Simulation summary

According to r2SCAN+D3(BJ), rutile TiO2 (space group P4_2/mnm, No. 136) ((001) biaxial strain, ε = -1%) has an energy relative to the unstrained cell of 2.584 meV/atom and a mean in-plane stress, positive in tension of -4.079 GPa.

At the PET-MAD-S 1.6 (machine-learned potential) level, ZrNb4C2N3 (space group R-3m) shows a formation energy of -1.05 eV per atom.